Computed values

Crystal; Space group; System; Theory; Result
C8H8Cu2N8; P2_1/c; Si substituting for N, site 4e at 0.32 0.04 0.6; r2SCAN+rVV10 with HSE06 band edges; "(+1/0) charge transition level above the VBM 0.97 eV; (+1/0) charge transition level below the CBM 3.12 eV; (0/-1) charge transition level above the VBM 1.96 eV; (0/-1) charge transition level below the CBM 2.13 eV"
AlRhY4 (110) surface; F-43m; top layer Y6Rh2Al2, then Al and, on the other side, top layer Al, then 4 Y; r2SCAN; "avg. surface energy γ_s 1.25 J/m^2; average tensile surface stress (τ_11 + τ_22)/2 0.9 N/m"